Computed values

compound  space group  system  theory  remark  result
MgCdZn2Te4  I-4  temperature: 300  Boltzmann equation in r2SCAN  -  average lattice thermal conductivity at 300 K (r2SCAN) 7.01 W/m-K; lattice thermal conductivity along the least conductive direction at 300 K (BTE, r2SCAN) 6.70 W/m-K; lattice thermal conductivity anisotropy ratio κ<sub>max</sub>/κ<sub>min</sub> at 300 K (BTE, r2SCAN) 1.07; average frequency-normalised phonon linewidth at 300 K (Boltzmann transport, r2SCAN) 1.09 %; fractional contribution of intermode tunnelling to κ<sub>ph</sub> at T = 300 K from the phonon Boltzmann equation in r2SCAN 1.01 %
CoZnGa2  P42/mnm  temperature: 300  Boltzmann equation in r2SCAN  without scattering by electrons; metallic, and in good metals electrons carry most of the heat; the lattice part leaves out scattering by electrons, so may be too high  average lattice thermal conductivity at 300 K (r2SCAN) 2.56 W/m-K; lattice thermal conductivity along the least conductive direction at 300 K (BTE, r2SCAN) 2.05 W/m-K; lattice thermal conductivity anisotropy ratio κ<sub>max</sub>/κ<sub>min</sub> at 300 K (BTE, r2SCAN) 1.38
Zn<sub>3</sub>BeS<sub>4</sub>  I-42m, No. 121  temperature: 300  Boltzmann equation in r2SCAN  -  average lattice thermal conductivity at 300 K (r2SCAN) 18.89 W/m-K; lattice thermal conductivity along the least conductive direction at 300 K (BTE, r2SCAN) 18.49 W/m-K; lattice thermal conductivity anisotropy ratio κ<sub>max</sub>/κ<sub>min</sub> at 300 K (BTE, r2SCAN) 1.06; average frequency-normalised phonon linewidth at 300 K (Boltzmann transport, r2SCAN) 0.74 %; fractional contribution of intermode tunnelling to κ<sub>ph</sub> at T = 300 K from the phonon Boltzmann equation in r2SCAN 0.55 %
Cd<sub>4</sub>ZnSe<sub>5</sub>  I-4, No. 82  temperature: 300  Boltzmann equation in r2SCAN  -  average lattice thermal conductivity at 300 K (r2SCAN) 5.33 W/m-K; lattice thermal conductivity along the least conductive direction at 300 K (BTE, r2SCAN) 4.82 W/m-K; lattice thermal conductivity anisotropy ratio κ<sub>max</sub>/κ<sub>min</sub> at 300 K (BTE, r2SCAN) 1.16; average frequency-normalised phonon linewidth at 300 K (Boltzmann transport, r2SCAN) 2.41 %; fractional contribution of intermode tunnelling to κ<sub>ph</sub> at T = 300 K from the phonon Boltzmann equation in r2SCAN 2.42 %
Gd<sub>2</sub>W<sub>3</sub>O<sub>12</sub>  C2/c, No. 15  temperature: 300  Boltzmann equation in r2SCAN  without scattering by spins  average lattice thermal conductivity at 300 K (r2SCAN) 1.92 W/m-K; lattice thermal conductivity along the least conductive direction at 300 K (BTE, r2SCAN) 1.79 W/m-K; lattice thermal conductivity anisotropy ratio κ<sub>max</sub>/κ<sub>min</sub> at 300 K (BTE, r2SCAN) 1.15
Ba3Ta6Si4O26  P-62m  temperature: 300  Boltzmann equation in r2SCAN  -  average lattice thermal conductivity at 300 K (r2SCAN) 3.46 W/m-K; average frequency-normalised phonon linewidth at 300 K (Boltzmann transport, r2SCAN) 2.33 %; fractional contribution of intermode tunnelling to κ<sub>ph</sub> at T = 300 K from the phonon Boltzmann equation in r2SCAN 16.12 %
LaAsO<sub>4</sub>  I4<sub>1</sub>/amd, No. 141  temperature: 300  Boltzmann equation in r2SCAN  -  average lattice thermal conductivity at 300 K (r2SCAN) 9.21 W/m-K; lattice thermal conductivity along the least conductive direction at 300 K (BTE, r2SCAN) 7.99 W/m-K; lattice thermal conductivity anisotropy ratio κ<sub>max</sub>/κ<sub>min</sub> at 300 K (BTE, r2SCAN) 1.46; average frequency-normalised phonon linewidth at 300 K (Boltzmann transport, r2SCAN) 1.35 %; fractional contribution of intermode tunnelling to κ<sub>ph</sub> at T = 300 K from the phonon Boltzmann equation in r2SCAN 3.33 %
AgMg<sub>2</sub>AlTe<sub>4</sub>  I-4, No. 82  temperature: 300  Boltzmann equation in r2SCAN  -  average lattice thermal conductivity at 300 K (r2SCAN) 2.94 W/m-K; lattice thermal conductivity along the least conductive direction at 300 K (BTE, r2SCAN) 2.69 W/m-K; lattice thermal conductivity anisotropy ratio κ<sub>max</sub>/κ<sub>min</sub> at 300 K (BTE, r2SCAN) 1.14; average frequency-normalised phonon linewidth at 300 K (Boltzmann transport, r2SCAN) 1.44 %; fractional contribution of intermode tunnelling to κ<sub>ph</sub> at T = 300 K from the phonon Boltzmann equation in r2SCAN 2.45 %